Simulation summary

Q: What does DFT (PBEsol) give for LiEuH3 (Pm-3m) (valence: 2)?
A: The repulsion U of the 4f shell by constrained occupation is 6.10 eV.